DFT results

Crystal  Case  Method  Remark  ΔE_seg from a substitutional site in bulk NiAl (negative = attractive) [eV]
Cu_Ni substitutional defect at the Σ7 (321)[-111] symmetric tilt GB in NiAl (CsCl type)  one Ni atom replaced by solute per 0.92 nm² of GB, 2.1 Å from the boundary plane  r2SCAN  not checked against measurements  -0.15